r2SCAN + T-matrix and Boltzmann transport predicts that an oxygen substitutional on phosphorus (OP) in InP (neutral, 1 unpaired electron, 1e20 defects/cm³) (remark: this method missed its lab check; leaves out scattering by the defect's spin or reorientation) has a lattice thermal conductivity at 300 K (with only the defect's mass change) of 61.8 W/(m K) and a lattice thermal conductivity at 300 K (with only the defect's force-constant change) of 41.0 W/(m K).
r²SCAN predicts that an In atom (neighbours O at 2.11, 2.12, 2.14, 2.17 and 2.27 Å; nearest metal Ga at 3.04 Å; 2.3 Å from the defect) at an O vacancy (charge +1; the missing O was bonded to 1 In, 2 Ga and 1 Zn; nearest metals Ga at 1.8 Å, Ga at 2.3 Å, In at 2.3 Å, Zn at 2.8 Å and Ga at 3.4 Å) in a-InGaZnO (In:Ga:Zn = 2:3:1) (remark: a learned potential made the glass; this form is never the stable one in HSE06) has a net s spin on the atom (in its PAW sphere) of 0.023 electrons, a net p spin on the atom (in its PAW sphere) of 0.026 electrons and a net d spin on the atom (in its PAW sphere) of 0.011 electrons.